Simulation summary

- GaYO3 (R-3c): HSE06 calculated electronic band gap 5.41 eV
- w-BN (P63mc): LDA calculated electronic band gap 5.04 eV [experimental value: BN (hexagonal, P63/mmc): band gap 6.4 eV (approximate)]
- SnGeO3 (R32): HSE06@PBE calculated electronic band gap 1.41 eV
- Al3Cu (C2/m), -1.2% [100] uniaxial strain: LDA calculated electronic band gap 0.00 eV
- NbWS2Se2 (P-6m2), +1.5% uniaxial strain along [11-20]: GFN1-xTB (tight binding) calculated electronic band gap 0.00 eV
- GaInSTe (Fmmm): LDA calculated electronic band gap 0.00 eV
- ZnCd2Te3 (I-4m2), -2% [001] uniaxial strain: HSE06@PBE calculated electronic band gap 1.63 eV
- SnTiBa2O6 (P4/mmm), +1% [100] uniaxial strain: TPSS calculated electronic band gap 2.51 eV